amorphous InGaZnO4, O atom (bonded to 1 In, 1 Ga and 1 Zn at 1.83 to 2.06 Å), defect-free, quenched sample 5 by LAK on r2SCAN geometries (remark: such values missed their lab check; a learned potential made the glass; the sign means little, as η is near 1) → NQCC C_Q for ¹⁷O -4.20 MHz
amorphous In-Ga-Zn-O (In:Ga:Zn = 2:1:3), O atom (bonded to 1 Ga and 2 Zn; 3.12 Å from the defect) at an O vacancy holding one H (charge +1; as H on metal; the missing O was bonded to 1 In, 1 Ga and 2 Zn; nearest metals Ga at 1.8 Å, Zn at 2.0 Å, Zn at 2.4 Å, In at 2.6 Å and Zn at 3.5 Å) by LAK on r2SCAN geometries (remark: such values missed their lab check; a learned potential made the glass) → NQCC C_Q for ¹⁷O -3.68 MHz
amorphous indium gallium oxide with an atomic In:Ga ratio of 3:1, O atom (bonded to 2 In and 1 Ga; 2.62 Å from the defect) at interstitial H (charge +1; as a hydroxyl; nearest metals In at 2.5 Å, In at 2.7 Å, In at 2.7 Å, In at 2.9 Å and In at 3.2 Å) by HSE06 on r2SCAN geometries (remark: such values missed their lab check; a learned potential made the glass) → NQCC C_Q for ¹⁷O -2.37 MHz
amorphous In-Ga-Zn-O (In:Ga:Zn = 1:3:2), O atom (bonded to 2 Ga and 1 Zn at 1.85 to 2.00 Å), defect-free, quenched sample 7 by r2SCAN with semicore states (remark: such values missed their lab check; a learned potential made the glass) → NQCC C_Q for ¹⁷O 6.08 MHz
amorphous In-Ga-Zn-O (In:Ga:Zn = 4:2:3), O atom (bonded to 2 In, 1 Ga and 1 Zn; 2.27 Å from the defect) at an O vacancy (charge +2; the missing O was bonded to 2 In, 1 Ga and 1 Zn; nearest metals Zn at 2.0 Å, In at 2.2 Å, Ga at 2.3 Å, In at 2.6 Å and Zn at 3.1 Å) by DFT-r2SCAN (remark: such values missed their lab check; a learned potential made the glass) → NQCC C_Q for ¹⁷O 3.27 MHz, η (EFG) 0.14
a-Ga$_2$O$_3$, O atom (bonded to 3 Ga; 3.88 Å from the defect) at interstitial H (charge +1; as a hydroxyl; nearest metals Ga at 2.4 Å, Ga at 2.6 Å, Ga at 2.6 Å, Ga at 3.1 Å and Ga at 3.4 Å) by HSE06 on r2SCAN geometries (remark: such values missed their lab check; a learned potential made the glass; includes a lasting rearrangement of the glass) → NQCC C_Q for ¹⁷O 5.58 MHz
amorphous In-Ga-Zn-O (In:Ga:Zn = 2:1:1), O atom (bonded to 3 In and 1 Ga; 2.78 Å from the defect) at an O vacancy holding one H (charge +1; as H on metal; the missing O was bonded to 3 In and 1 Zn; nearest metals In at 1.9 Å, In at 2.2 Å, In at 2.3 Å, Ga at 3.5 Å and Zn at 3.5 Å) by HSE06 on r2SCAN geometries (remark: such values missed their lab check; a learned potential made the glass; includes a lasting rearrangement of the glass) → NQCC C_Q for ¹⁷O 2.59 MHz
amorphous indium zinc oxide with an atomic In:Zn ratio of 5:1, O atom (bonded to 4 In; 3.65 Å from the defect) at an O vacancy (charge +2; the missing O was bonded to 3 In; nearest metals In at 2.0 Å, In at 2.3 Å, In at 2.7 Å, In at 3.2 Å and In at 3.3 Å) by LAK on r2SCAN geometries (remark: such values missed their lab check; a learned potential made the glass) → NQCC C_Q for ¹⁷O 2.18 MHz
amorphous gallium zinc oxide with an atomic Ga:Zn ratio of 5:1, O atom (bonded to 3 Ga and 1 Zn; 2.75 Å from the defect) at an O vacancy (charge +2; the missing O was bonded to 2 Ga and 2 Zn; nearest metals Ga at 2.2 Å, Ga at 2.4 Å, Zn at 2.5 Å, Zn at 2.7 Å and Ga at 3.0 Å) by DFT-r2SCAN (remark: such values missed their lab check; a learned potential made the glass; includes a lasting rearrangement of the glass; the sign means little, as η is near 1) → NQCC C_Q for ¹⁷O 1.27 MHz, η (EFG) 0.97
amorphous In-Ga-Zn-O (In:Ga:Zn = 10:1:1), O atom (bonded to 2 In, 1 Ga and 1 Zn at 1.90 to 2.27 Å), defect-free, quenched sample 3 by DFT-r2SCAN (remark: such values missed their lab check; a learned potential made the glass) → NQCC C_Q for ¹⁷O -3.05 MHz, η (EFG) 0.43
amorphous In-Ga-Zn-O (In:Ga:Zn = 2:1:2), O atom (bonded to 1 In, 2 Ga and 1 Zn at 1.89 to 2.48 Å), defect-free, quenched sample 4 by LAK on r2SCAN geometries (remark: such values missed their lab check; a learned potential made the glass; the sign means little, as η is near 1) → NQCC C_Q for ¹⁷O -1.52 MHz
amorphous Ga-Zn oxide (Ga:Zn = 2:1), O atom (bonded to 3 Ga; 3.99 Å from the defect) at interstitial H (charge -1; as H on metal; nearest metals Ga at 1.7 Å, Ga at 1.8 Å, Ga at 3.2 Å, Ga at 3.3 Å and Ga at 3.6 Å) by LAK on r2SCAN geometries (remark: such values missed their lab check; a learned potential made the glass; usually not the lowest form at this charge; includes a lasting rearrangement of the glass) → NQCC C_Q for ¹⁷O 4.11 MHz
amorphous indium zinc oxide with an atomic In:Zn ratio of 1:5, O atom (bonded to 1 In and 3 Zn; 3.42 Å from the defect) at an O vacancy (charge +2; the missing O was bonded to 3 In; nearest metals In at 2.1 Å, In at 2.3 Å, In at 2.9 Å, Zn at 2.9 Å and Zn at 3.1 Å) by DFT-r2SCAN (remark: such values missed their lab check; a learned potential made the glass; includes a lasting rearrangement of the glass) → NQCC C_Q for ¹⁷O -3.09 MHz, η (EFG) 0.25
amorphous In-Ga-Zn oxide (In:Ga:Zn = 1:1:2), O atom (bonded to 2 In and 1 Ga at 1.81 to 2.10 Å), defect-free, quenched sample 6 by DFT-r2SCAN (remark: such values missed their lab check; a learned potential made the glass) → NQCC C_Q for ¹⁷O 4.40 MHz, η (EFG) 0.70
amorphous Ga-Zn oxide (Ga:Zn = 1:2), O atom (bonded to 1 Ga and 3 Zn; 3.40 Å from the defect) at interstitial H (charge -1; as a hydroxyl; nearest metals Zn at 2.3 Å, Zn at 2.4 Å, Ga at 2.6 Å, Ga at 2.6 Å and Ga at 2.9 Å) by DFT-r2SCAN (remark: such values missed their lab check; a learned potential made the glass; metals trap two of the electrons, and in HSE06 such forms are almost never as stable as charge +1) → NQCC C_Q for ¹⁷O 2.02 MHz, η (EFG) 0.09
amorphous In2O3, O atom (bonded to 4 In; 3.57 Å from the defect) at an O vacancy holding two H (charge +2; as one H on metal and a hydroxyl; the missing O was bonded to 4 In; nearest metals In at 2.0 Å, In at 2.3 Å, In at 2.4 Å, In at 3.0 Å and In at 3.7 Å) by LAK on r2SCAN geometries (remark: such values missed their lab check; a learned potential made the glass) → NQCC C_Q for ¹⁷O 2.40 MHz
amorphous In-Ga-Zn-O (In:Ga:Zn = 3:1:2), O atom (bonded to 1 Ga and 3 Zn; 3.35 Å from the defect) at an O vacancy holding two H (charge 0; as two H on metals; the missing O was bonded to 2 In and 1 Ga; nearest metals Ga at 1.8 Å, In at 2.1 Å, In at 2.4 Å, Ga at 3.4 Å and Zn at 3.5 Å) by HSE06 on r2SCAN geometries (remark: such values missed their lab check; a learned potential made the glass) → NQCC C_Q for ¹⁷O 0.68 MHz
amorphous indium gallium oxide with an atomic In:Ga ratio of 1:5, O atom (bonded to 1 In and 2 Ga; 3.17 Å from the defect) at interstitial H (charge +1; as a hydroxyl; nearest metals Ga at 2.5 Å, Ga at 2.5 Å, Ga at 2.7 Å, Ga at 2.8 Å and Ga at 3.1 Å) by HSE06 on r2SCAN geometries (remark: such values missed their lab check; a learned potential made the glass) → NQCC C_Q for ¹⁷O 5.77 MHz
amorphous In-Ga-Zn oxide (In:Ga:Zn = 1:2:1), O atom (bonded to 3 In and 1 Zn; 2.92 Å from the defect) at an O vacancy holding one H (charge -1; as H on metal; the missing O was bonded to 1 In, 2 Ga and 1 Zn; nearest metals Ga at 1.8 Å, In at 2.0 Å, In at 2.2 Å, Zn at 2.5 Å and In at 3.2 Å) by LAK on r2SCAN geometries (remark: such values missed their lab check; a learned potential made the glass; the structure isn't a minimum in HSE06; metals trap two of the electrons, and in HSE06 such forms are almost never as stable as charge +1) → NQCC C_Q for ¹⁷O -3.24 MHz
amorphous In-Ga-Zn-O (In:Ga:Zn = 4:1:1), O atom (bonded to 3 In and 1 Ga; 3.10 Å from the defect) at an O vacancy holding two H (charge 0; as two H on metals; the missing O was bonded to 2 In, 1 Ga and 1 Zn; nearest metals Ga at 2.0 Å, In at 2.4 Å, Zn at 2.4 Å, In at 2.5 Å and In at 3.2 Å) by DFT-r2SCAN (remark: such values missed their lab check; a learned potential made the glass) → NQCC C_Q for ¹⁷O 3.38 MHz, η (EFG) 0.52